1. CCl₃F₃Si (C2/m, #12): r2SCAN+D3(BJ)-ATM calculated smallest valence-to-conduction band gap at the same k-point 6.850 eV